{"formula": "SnGe₂O₆", "sg": "No. 136", "case": "temperature: 300", "xc": "r2SCAN meta-GGA", "κph ∥ c (300 K, BTE, r2SCAN) [W/m-K]": 28.07}
{"formula": "NaMg₂F₅", "sg": "No. 63", "case": "temperature: 300", "xc": "r2SCAN meta-GGA", "κph ∥ c (300 K, BTE, r2SCAN) [W/m-K]": 2.76}
{"formula": "Hg₂BeTe₃", "sg": "No. 9", "case": "temperature: 300", "xc": "r2SCAN meta-GGA", "κph ∥ c (300 K, BTE, r2SCAN) [W/m-K]": 0.72}
{"formula": "TiGeO₄", "sg": "No. 109", "case": "temperature: 300, grain: 20", "xc": "r2SCAN meta-GGA", "κph ∥ c (300 K, BTE, r2SCAN) [W/m-K]": 6.86}
{"formula": "Mg₂Si₅N₈", "sg": "No. 9", "case": "temperature: 300, grain: 1", "xc": "r2SCAN meta-GGA", "κph ∥ c (300 K, BTE, r2SCAN) [W/m-K]": 11.50}
{"formula": "Zr₃SnO₈", "sg": "No. 3", "case": "temperature: 300, grain: 20", "xc": "r2SCAN meta-GGA", "κph ∥ c (300 K, BTE, r2SCAN) [W/m-K]": 8.09}
{"formula": "ZnAlAsSe", "sg": "No. 160", "xc": "r2SCAN meta-GGA", "κph ∥ c (300 K, BTE, r2SCAN) [W/m-K]": 16.26}
{"formula": "defect chalcopyrite ZnGa2Te4", "sg": "I-4", "case": "temperature: 300", "xc": "r2SCAN meta-GGA", "κph ∥ c (300 K, BTE, r2SCAN) [W/m-K]": 6.19}